A sheet of Nb2S3Se (+2.4% biaxial strain in its plane) was studied in DFT (LDA), where its computed band-gap energy equals 0.0 eV.

Cd3 Mg1 O6 Zn2 (Cm, No. 8) (+1.6% biaxial strain in the (001) plane) was studied in PBEsol0, where its computed band-gap energy equals 2.3 eV.

Al1 Ga2 O6 Sc1 (R3, No. 146) was studied in GW (G0W0@PBE), where its computed band-gap energy equals 5.7 eV.

As1 Bi1 Ca1 Mg2 (P3m1, No. 156) was studied in DFT-PBE, where its computed band-gap energy equals 0.6 eV.